Computed values

According to DFT (PBEsol), a (110)-oriented film of ZrRhCuIn (t ≈ 9 Å, outermost Cu atoms replaced with Au) has a density of states within about 0.2 eV of the Fermi level of 0.711 states/eV per atom.

At the r2SCAN meta-GGA level, HfZr$_7$Pt$_2$Cu$_2$ (space group #8) shows a volume of 20 Å³ per atom.

According to DFT (PBEsol), the neutral zinc vacancy (site 3 of 3) in Sc$_2$Zn$_3$O$_6$ (space group #160) (supercell of 44 atoms) (remark: doubtful: the moment doesn't fit the electron count, so bands are partly filled on this k-mesh) has a net spin moment of the cell of 1.72 μB and a largest spin moment on one atom of 0.302 μB.

At the r2SCAN+SOC level, a calcium substitutional on magnesium in Ba$_2$SrMg (space group #123) (sublattice concentration 1/8) (remark: doubtful: it includes the strain energy of another functional's geometry) shows a substitution energy of 0.3 eV.